Task: estimate the r²SCAN+U result for La2CuPdO6 (P21/c).
Answer: mean spins with what they induce (Cu) 1 μB

Task: estimate the r²SCAN result for RuCuO3F (No. 2).
Answer: mean spins with what they induce (Cu) 0.83 μB and mean spins with what they induce (Ru) 2.43 μB

Task: estimate the r²SCAN result for PtIr2Ni (No. 25).
Answer: mean spins with what they induce (Ni) 0.77 μB

Task: estimate the r²SCAN result for Fe2La2C3 (No. 12) (remark: With all its spins parallel, the crystal lies 112 meV per spin above this order in r2SCAN, which is far less than in the model. So its spins don't follow the model, and none of these values can be relied on).
Answer: mean spins with what they induce (Fe) 1.74 μB

Q: What does r²SCAN+U give for Al8Cu4Eu (No. 139)?
A: The mean spins with what they induce (Eu) is 7.05 μB.

Task: estimate the r²SCAN result for IrNbTi2 (No. 131).
Answer: mean spins with what they induce (Ti) 0.42 μB

Task: estimate the r²SCAN result for Al4Pd3Fe (No. 123) (remark: With all its spins parallel, the crystal lies 100 meV per spin above this order in r2SCAN, which is far less than in the model. So its spins don't follow the model, and none of these values can be relied on).
Answer: mean spins with what they induce (Fe) 1.19 μB

Task: estimate the r²SCAN+U result for Nb2FeO6 (No. 136).
Answer: mean spins with what they induce (Fe) 4 μB

Q: What does r²SCAN give for CrPdGeO6 (No. 102)?
A: The mean spins with what they induce (Cr) is 2 μB.

Task: estimate the r²SCAN+U+rVV10 result for MnSb2F8 (No. 12).
Answer: mean spins with what they induce (Mn) 5 μB

Q: What does r²SCAN give for Cr3Hf2Si (No. 194) (remark: With all its spins parallel, the crystal lies 20 meV per spin above this order in r2SCAN, which is far less than in the model. So its spins don't follow the model, and none of these values can be relied on)?
A: The mean spins with what they induce (Cr) is 1 μB.

Task: estimate the r²SCAN result for Cr2IrAl2B2 (Cmmm).
Answer: mean spins with what they induce (Cr) 0.40 μB

Task: estimate the r²SCAN result for Sn2La4As (No. 122).
Answer: mean spins with what they induce (La) 0.18 μB

Task: estimate the r²SCAN result for MgGd2Na2Si4O12F2 (No. 14).
Answer: mean spins with what they induce (Gd) 7 μB

Task: estimate the r²SCAN+U+rVV10 result for CsTlFe2Cl6 (C2/c).
Answer: mean spins with what they induce (Fe) 4 μB

Task: estimate the r²SCAN result for OsV (No. 221).
Answer: mean spins with what they induce (V) 0.73 μB

Task: estimate the r²SCAN result for B19 PtTi.
Answer: mean spins with what they induce (Ti) 0.39 μB

Q: What does r²SCAN give for Nb12VAl3 (Pmmm)?
A: The mean spins with what they induce (V) is 0.87 μB.

Q: What does r²SCAN+U give for Co2GeO4 (Fd-3m)?
A: The mean spins with what they induce (Co) is 3 μB.

Task: estimate the r²SCAN+U result for Nd2CoMnO6 (P21/c).
Answer: mean spins with what they induce (Co) 3 μB and mean spins with what they induce (Mn) 3 μB

Task: estimate the r²SCAN+U result for Sr6YFe(BO3)6 (R-3).
Answer: mean spins with what they induce (Fe) 5 μB

Task: estimate the r²SCAN result for Mo2Ca3O7 (No. 36).
Answer: mean spins with what they induce (Mo) 1.61 μB

Task: estimate the r²SCAN+U+rVV10 result for PdMnBr6 (No. 12).
Answer: mean spins with what they induce (Mn) 5 μB

Task: estimate the r²SCAN result for MnCaLi3N3 (No. 148).
Answer: mean spins with what they induce (Mn) 2.11 μB